[DFT-PBEsol] β-Sn(1 0 0) slab, 14.6 Å thick film: E_vac − EF = 4.19 eV; vs experiment: work function = 4.4 eV ((100) face)
[DFT-PBE] Ga2Al2BiAs3 (Fmm2): hole effective mass mh* harmonically averaged over directions = 0.070 m₀
[DFT-r2SCAN] ordered Ta₁.₅Nb₀.₅C (P2/m), boron atom occupying a carbon lattice site (B(C)) (site 2 of 4), 12.5% B doping: a-axis lattice constant = 5.409 Å, lattice parameter b = 3.125 Å, lattice parameter c = 9.940 Å, average bond length at the dopant site (6 nearest neighbors) = 2.219 Å, ΔV/V (per-atom volumes) = 0.704 %
[PBE+D3(BJ)] ordered GaTe₀.₅Se₀.₅ (P3̄m1), 2D sheet, 2 ML: cleaving energy = 0.28 J m-2
[PET-OMAD-S (machine-learned potential)] LuCsS₂(112̄0) slab (P6₃/mmc), 3.9 Å thick film: surface energy σ = 0.29 J m-2
[DFT-PBEsol] CdPbTe₂(112̄0) slab (R3̄m), 8.8 Å thick film: conduction band minimum below the vacuum level = 4.27 eV
[DFT-r2SCAN] SnGeO4 (P21/c), (010) surface, 9.8 Å film: valence band maximum below the vacuum level = 8.04 eV
[DFT (LDA)] NiAs₂ (Fm3̄m): mean density of states in a window of roughly ±0.2 eV centred on EF = 0.290 states/eV per atom